Q: What does rVV10 give for a two-dimensional crystal of monoclinic MnPSe3 (C2/m, no. 12) (1 layer) (remark: not the ground state)?
A: The formation energy is -0.11 eV/atom.